A Ga atom (bonded to 3 C, and to O of the surface) of intact adsorbed GaMe3 on hydroxylated MgO(111) (13.1 bridging OH/nm²) (coverage 1.09 per nm²) was studied in r2SCAN+rVV10, where its shortest bond length Ga-C equals 1.99 Å, its longest bond length Ga-C equals 2.00 Å, its bond length Ga-O (to the surface) equals 2.06 Å and its height above the adsorbate-free surface's top heavy atom equals 2.3 Å.
Within rev-vdW-DF2 on r2SCAN+rVV10 geometries, one NH3 molecule in amorphous GeO2 (at one cell's lowest site, centred 2.49 Å from the nearest atom of the undisturbed glass, closest contact H to O 1.98 Å) (remark: not checked against measurements; a learned potential made the glass) is found to have a solution energy (from the free gas, negative if bound) of -1.10 eV.